Simulation summary

We ran unimolecular rate theory on CCSD(T)//PBE0-D3(BJ) on gaseous Al(CH3CH(CH2)CH3)2(Me-amd) (10 Pa in 100 Pa of N2, Me-amd: N,N'-dimethylacetamidinate) (remark: the same calculation in ωB97M-V missed its lab check on main-group rates; faster routes may be missing) and found that its log10 of the total one-step unimolecular decomposition rate in s⁻¹ (100 °C) is -18.9, its log10 of the total one-step unimolecular decomposition rate in s⁻¹ (200 °C) is -12.1, its log10 of the total one-step unimolecular decomposition rate in s⁻¹ (300 °C) is -7.6, its log10 of the total one-step unimolecular decomposition rate in s⁻¹ (400 °C) is -4.3 and its temperature at which the total one-step unimolecular decomposition rate reaches 0.01 s⁻¹ is 475 °C.

We ran transition-state theory on rev-vdW-DF2//r2SCAN+rVV10 on the reaction HfCp(NMe2)3 → Hf(C5H5)(NMe2)2* + NMe2* (HfCp(NMe2)3 = (cyclopentadienyl)tris(dimethylamido)hafnium) at a full inhibitor layer of trimethoxy(phenyl)silane (bound by SiPh(OMe)3 → SiC9H13O3* + ½ H2; 1.3 per nm²) on clean W(110) surface (at a gas pressure of 10 Pa, in a 1.48 nm² simulation cell) (remark: not checked against measurements; from a constrained structure, not a true saddle; the final products' energy is unknown; with estimated vibrations) and found that its log10 of the net rate per site in s⁻¹, ignoring competing reactions (150 °C) is -37.5, its log10 of the net rate per site in s⁻¹, ignoring competing reactions (250 °C) is -31.7 and its log10 of the net rate per site in s⁻¹, ignoring competing reactions (350 °C) is -27.7.

We ran LAK + Boltzmann transport with a constant mean free path on hcp Zn (P6₃/mmc) (r2SCAN lattice parameters and atomic positions) (remark: not checked against measurements) and found that its transverse orbital magnetoresistance Δρ/ρ (averaged over three axes, with field times mean free path at 100 T nm) is 1.3 %, its transverse orbital magnetoresistance Δρ/ρ (averaged over three axes, with field times mean free path at 1000 T nm) is 31 %, its longitudinal orbital magnetoresistance Δρ/ρ (averaged over three axes, with field times mean free path at 100 T nm) is 0.30 % and its longitudinal orbital magnetoresistance Δρ/ρ (averaged over three axes, with field times mean free path at 1000 T nm) is 10 %.

We ran HSE06-D3//r2SCAN+rVV10 on atomic Cl adsorbed on α-cristobalite SiO2(101) with 4.9 single silanols per nm² (0.61/nm² coverage) (remark: the same calculation in r2SCAN+rVV10 missed its lab check) and found that its adsorption energy (negative if bound) is -0.39 eV and its adsorption energy (against half a free Cl2 molecule) is 0.93 eV.

We ran ωB97M(2) with measured sublimation enthalpies and rev-vdW-DF2's formation energy of the solid on the reaction 1/2 [CoCl2]2(g) + 3 SiH3N(CH3)2(g) → CoSi2(s) + 3 CH3NCH2(g) + SiCl2(g) + 6 H2(g) (remark: the same calculation in ωB97M-V missed its lab check) and found that its reaction enthalpy at 298 K is 2.28 eV.

When V_Hf in HfSi₂ (Cmcm) is calculated with RPBE (remark: the same calculation in r2SCAN missed its lab check on diffusion in compounds; a lower path may exist), the migration barrier (along a) is 5.33 eV, the activation energy of diffusion, formation plus migration (along a, stoichiometric crystal at 300 °C) is 5.89 eV, the migration barrier (along b) is 5.88 eV, the activation energy of diffusion, formation plus migration (along b, stoichiometric crystal at 300 °C) is 6.45 eV, the migration barrier (along c) is 5.12 eV and the activation energy of diffusion, formation plus migration (along c, stoichiometric crystal at 300 °C) is 5.69 eV.

We ran LC-ωPBE-D3(BJ)/SMD//B3LYP-D4 with no outer waters on the aqueous conversion of [Y(H3SiO4)(H2O)7]²⁺ (dodecahedral, singlet, ligand bound by 1 O, protonated at O ×3) to [Y(H3SiO4)(H2O)6]²⁺ (capped trigonal prismatic, singlet, ligand bound by 1 O, protonated at O ×3) (balanced by liquid water; ligand, in any protonation state: silicate) (remark: not checked against measurements) and found that its standard Gibbs energy change at 25 °C is 1.4 kJ/mol.

We ran B3LYP-D4/C-PCM with no outer waters on [Ni(C₃H₁₀N₂)(H₂O)₄]²⁺(aq) (octahedral, triplet, ligand bound by 2 amine N; ligand, in any protonation state: 1,3-diaminopropane) and found that its bond length from Ni to the ligand's amine N is 2.072 Å, its shortest bond length from Ni to water is 2.124 Å and its longest bond length from Ni to water is 2.144 Å.

We ran DFT (PBEsol) on the copper (111) surface with a quarter of its top-layer atoms replaced by silver (remark: the added element's arrangement is assumed) and found that its work function is 4.89 eV.

We ran PBE0-D3(BJ) on the gas-phase reaction [GaCl2(OH)]2 → 2 GaCl2(OH) (remark: not checked against measurements) and found that its dissociation enthalpy at 298 K is 194.4 kJ/mol and its reaction entropy at 298 K and 1 bar is 203 J/(mol K).

When the ligand transfer O* + BF3 → O-BF2* + F*, which hands F to a top Zn atom (originally bonded to 3 O) on clean wurtzite ZnO(10-10) surface (simulation cell with a 1.34 nm² cross-section parallel to the surface) is calculated with HSE06-D3(BJ)//r2SCAN+rVV10 (remark: not checked against measurements), the adsorption energy before reaction (negative if bound) is -1.85 eV and the reaction energy (from the separated reactants to the product) is -1.37 eV.

When an adlayer of atomic I on Si-terminated tetragonal WSi2(112) (1.24 nm² cell) is calculated with rev-vdW-DF2, the work function (4.8 per nm²) is 5.30 eV and the mean Bader charge per adsorbate (4.8 per nm²) is -0.42 e.

We ran RPBE//r2SCAN+rVV10 on the removal of one surface atom as SiCl4(g) on Si(111), with one Cl on each top Si atom, after adsorbing 6.9 Cl per nm² (1.15 nm² cell) (remark: not checked against measurements; a rebuilt layer, which a real surface needn't reach; an upper bound) and found that its removal energy (at the easiest site found, with any ligands taken from the surface) is -0.44 eV.

We ran r2SCAN+rVV10 on Cs single atom on pristine 1T-phase PtSe₂ monolayer, free-standing (at the top of the penetration barrier) and found that its distance from the sheet's mid-plane is 0.44 Å, its Bader charge of Cs is 0.74 e, its Hirshfeld moment of Cs is 0.03 μB, its net spin moment is 1 μB, its shortest Cs-Pt distance is 3.10 Å and its shortest Cs-Se distance is 3.13 Å.

We ran B2GP-PLYP-D3(BJ)//ωB97X-D3(BJ) on the gas-phase ion-pair dissociation e⁻ + SbClBr → SbCl⁺ + Br⁻ + e⁻ (remark: not checked against measurements) and found that its thermochemical threshold energy at 0 K is 7.79 eV.

We ran r2SCAN ΔSCF on r2SCAN+rVV10 geometries on a Si atom (bonded to 2 H and 2 Cl, and to O of the surface) of intact adsorbed SiH2Cl2 on hydroxyl-covered (0001) face of alpha-Al₂O₃ bearing 15.3 bridged OH groups per square nanometre (adsorption density 0.73 nm⁻²) (remark: not checked against measurements; a bond of the surface opens) and found that its core-level Si 2p3/2 binding-energy shift (relative to Si bonded to 2 H and 2 Cl in gaseous SiH2Cl2) is -2.50 eV, its initial-state part of the Si 2p3/2 shift (relative to Si bonded to 2 H and 2 Cl in gaseous SiH2Cl2) is -1.38 eV and its final-state (screening) part of the Si 2p3/2 shift (relative to Si bonded to 2 H and 2 Cl in gaseous SiH2Cl2) is -1.12 eV.

We ran r2SCAN+rVV10 on tetragonal (P42/nmc) ZrO2 with Ga on 12.5% of the cation sites and compensating vacancies on 3.12% of the O sites (clamped to the polar phase's (111) plane at -2% biaxial strain, in its own lowest orientation, one quasi-random Zr28Ga4O62 cell) (remark: not checked against measurements; the tetragonal cell is distorted, and is tetragonal only on average) and found that its shortest edge of the pseudocubic cell is 5.053 Å, its middle edge of the pseudocubic cell is 5.091 Å and its longest edge of the pseudocubic cell is 5.150 Å.

When the reaction [C2H3O2]* + WF6 → F* + [C2H3O2]WF5 at a full inhibitor layer of acetic acid (bound by AcOH + NH2* → C2H3O2* + NH3; 4.3 per nm²) on amorphous Si₃N₄ surface with 4.3 NH₂ nm⁻² and 4.3 NH nm⁻² (at a gas pressure of 10 Pa, in a 1.16 nm² simulation cell) is calculated with transition-state theory on rev-vdW-DF2//r2SCAN+rVV10 (remark: not checked against measurements; a higher saddle may lie on the way; from a constrained structure, not a true saddle; its edge-sharing tetrahedra may be unusually reactive; one patch of a glass that a learned potential made; the by-product is still bonded; the slab has a lower form; with estimated vibrations), the log10 of the net rate per site in s⁻¹, ignoring competing reactions (250 °C) is -10.4, the log10 of the net rate per site in s⁻¹, ignoring competing reactions (400 °C) is -8.1 and the log10 of the net rate per site in s⁻¹, ignoring competing reactions (550 °C) is -6.7.

We ran ωB97M(2)//PBE0-D3(BJ) on the gas-phase reaction GeCl2(NH3) → GeCl2 + NH3 (remark: not checked against measurements) and found that its bond dissociation enthalpy at 298 K is 83.9 kJ/mol.

When layered hexagonal (held flat) ZnO with Li on 4.17% of the cation sites and Ga on 4.17% of the cation sites (stress-free, one quasi-random Zn44Li2Ga2O48 cell) is calculated with HSE06 on r2SCAN+rVV10 geometries (remark: not checked against measurements), the energy relative to the wurtzite phase is 119.5 meV per formula unit.

When an O atom (bonded to 4 In at 2.13 to 2.34 Å) in amorphous indium gallium zinc oxide with an atomic ratio of In:Ga:Zn = 2:2:1 (quenched sample no. 7, free of defects) is calculated with DFT (r2SCAN) (remark: such values missed their lab check; a learned potential made the glass), the quadrupole coupling C_Q of ¹⁷O is -2.68 MHz and the field-gradient asymmetry η is 0.50.

We ran rev-vdW-DF2 on the dissociation of adsorbed CH₃CCHC(CH₃)O into adsorbed CH₃CCHC(CH₂)O and H on Mo(110) (remark: this method missed its lab check) and found that its activation barrier from the adsorbed reactant is 0.53 eV.

When the reaction AlClI2* → AlClI* + I* on Al/Co-terminated CoAl(110) is calculated with optB88-vdW//rev-vdW-DF2 (remark: the same calculation in rev-vdW-DF2 missed its lab check), the energy of the transition state relative to the gas-phase reactant is -3.23 eV.

We ran DFT (r2SCAN) on Sr_Si in 4H-SiC (4H structure, k site of the Si sublattice, defect charge -2) and found that its distance from Sr to C (the 3 nearest C) is 2.32 Å, its stretching force constant between Sr and C (the 3 nearest C) is 10.1 eV/Å², its distance from Sr to C (the 4th nearest C) is 2.35 Å and its stretching force constant between Sr and C (the 4th nearest C) is 9.4 eV/Å².

When the ligand transfer F* + Hacac → acac* + HF, which hands acac to a top Al atom (originally bonded to 4 F and 2 O) on glassy AlOF (simulation cell with a 1.39 nm² cross-section parallel to the surface) is calculated with ωB97M-V//r2SCAN+rVV10 (remark: r2SCAN+rVV10 missed its lab check on barriers; a higher saddle may lie on the way; a lower path may exist; one site of one small amorphous model; the barrier may be largely the molecule's release from another site; the starting site has a lower form), the activation barrier (from the adsorbed state) is 2.06 eV and the transition-state energy (relative to the separated reactants) is 0.62 eV.

We ran harmonic transition-state theory on RPBE//rev-vdW-DF2 on the dissociation of adsorbed CH₂CNHC into adsorbed CH₂CNC and H on Rh(111) and found that its log10 of the forward rate constant in s⁻¹ (200 °C) is 0.4, its log10 of the forward rate constant in s⁻¹ (300 °C) is 2.7, its log10 of the forward rate constant in s⁻¹ (400 °C) is 4.2 and its log10 of the backward rate constant in s⁻¹ (300 °C, per site at unit coverages) is 1.2.

When gaseous SnCl4(NMe3) (name: tetrachloro(trimethylamine)tin) is calculated with ωB97M-V//ωB97X-D3(BJ) (remark: not checked against measurements), the vertical ionization energy is 10.61 eV, the adiabatic ionization energy (the cation is in loosely held pieces) is 8.20 eV, the vertical electron affinity is 0.83 eV, the adiabatic electron affinity is 2.10 eV and the anion vertical detachment energy is 3.11 eV.

We ran vdW-DF2 on atomic chlorine adsorbed on the clean (111) facet of Al (0.91/nm² coverage) and found that its shortest bond from adsorbate Cl to surface Al is 2.20 Å.

We ran HSE06 (relaxed in HSE06) on fluorine interstitial defect in amorphous In-Ga-Zn oxide of metal composition In:Ga:Zn = 1:3:6 (site where it relaxes to a fluoride ion in the -1 charge state, F coordinated to Ga (1.99 Å) and Zn (2.18 Å), Fermi level at the CBM, relative to ½F₂) (remark: a learned potential made the glass; not checked against measurements; one site in one model) and found that its formation energy (charge -1) is -3.55 eV.

When Ru_Nb in ferroelectric LiNbO₃ is calculated with DD-RSH-CAM, the distance from the Ru atom to its nearest neighbour, O (charge 0) is 1.85 Å, the displacement of the Ru atom from the lattice site (charge 0) is 0.08 Å, the distance from the Ru atom to its nearest neighbour, O (charge -1) is 1.85 Å, the displacement of the Ru atom from the lattice site (charge -1) is 0.13 Å, the distance from the Ru atom to its nearest neighbour, O (charge -2) is 2.01 Å and the displacement of the Ru atom from the lattice site (charge -2) is 0.16 Å.

We ran RPBE on Si substituting for Mo at the tetragonal MoSi₂(110)/Ti-terminated TiN(111) coincidence interface (antisite areal density 1/0.71 nm⁻², 4:9 coincidence-site supercell, twisted by 0.1°, with 0.9% and 0.6% strain on TiN) (remark: the same calculation in r2SCAN missed its lab check; an idealized interface, with no sites tried inside the TiN; the conductor would break within itself first) and found that its Rice-Wang change in the work of separation per antisite atom (negative if embrittling) (antisite atom on the MoSi2 fracture surface) is -0.44 eV.

We ran DFT (LDA) on a rutile cell of 8 TiO₂ formula units with 1 Ti replaced with Mg and 1 O atom removed (most stable ordering in the search, (110) layer under +2% equibiaxial strain, P1 phase, a ≤ b along the ideal rutile axes) (remark: not checked against measurements; for one orientation of the dopants; the cell is polar, so this may be a frozen ferroelectric's response; undoped rutile TiO2 comes out much too soft; includes local shifts around the defects) and found that its ionic polarization from formal charges is 16.8 μC/cm².